{"formula": "In4BAl3N8", "sg": "No. 8", "xc": "PBE", "average of the 4 shortest interatomic distances from the B site [angstrom]": 1.797}
{"formula": "BGaAl2Sb4", "sg": "No. 8", "xc": "r2SCAN", "average of the 4 shortest interatomic distances from the B site [angstrom]": 2.386}
{"formula": "ScB4Al3N8", "sg": "Pm", "xc": "r2SCAN", "average of the 4 shortest interatomic distances from the B site [angstrom]": 1.672}
{"formula": "In4B2P3Sb2As", "sg": "Cm", "xc": "PBEsol", "average of the 4 shortest interatomic distances from the B site [angstrom]": 2.045}
{"formula": "InBAl2N4", "sg": "No. 6", "xc": "PBE", "average of the 4 shortest interatomic distances from the B site [angstrom]": 1.712}
{"formula": "In4GaBN6", "sg": "No. 8", "xc": "r2SCAN", "average of the 4 shortest interatomic distances from the B site [angstrom]": 1.626}
{"formula": "InB2AsBi2", "sg": "No. 8", "xc": "r2SCAN", "average of the 4 shortest interatomic distances from the B site [angstrom]": 2.299}
{"formula": "In3BN4", "sg": "Pm", "xc": "PBEsol", "average of the 4 shortest interatomic distances from the B site [angstrom]": 1.736}
{"formula": "Ga5BP6", "sg": "No. 8", "xc": "PBEsol", "average of the 4 shortest interatomic distances from the B site [angstrom]": 2.029}
{"formula": "In2B3Al3N8", "sg": "No. 6", "xc": "PBE", "average of the 4 shortest interatomic distances from the B site [angstrom]": 1.705}
{"formula": "GaB4As5", "sg": "No. 8", "xc": "r2SCAN", "average of the 4 shortest interatomic distances from the B site [angstrom]": 2.103}
{"formula": "In2B2PSbAs2", "sg": "No. 5", "xc": "PBE", "average of the 4 shortest interatomic distances from the B site [angstrom]": 2.158}